Calculated properties

## PdAu$_{2}$F$_{8}$ in P2$_{1}$/c, 600 K
DFT-r2SCAN results
lattice thermal conductivity: 1.1 W/(m K)
isotopically pure lattice thermal conductivity: 1.1 W/(m K)
lattice thermal conductivity in 100 nm grains: 1.0 W/(m K)
lattice thermal diffusivity: 0.41 mm²/s
isochoric heat capacity: 2.75 MJ/(m³ K)
heat capacity weighted anharmonic linewidth percent of frequency: 6.6

## BiGaO$_{3}$ in R3c, 300 K
DFT-r2SCAN results
lattice thermal conductivity: 4.2 W/(m K)
isotopically pure lattice thermal conductivity: 4.2 W/(m K)
lattice thermal conductivity in 100 nm grains: 2.8 W/(m K)
lattice thermal diffusivity: 1.5 mm²/s
isochoric heat capacity: 2.78 MJ/(m³ K)
heat capacity weighted anharmonic linewidth percent of frequency: 4.6